Calculated properties

Sr3CaPa2N6 in C2/m | r2SCAN | shortest Pa–N bond length 2.16 Å | shortest Ca–N bond length 2.54 Å | shortest Sr–N bond length 2.61 Å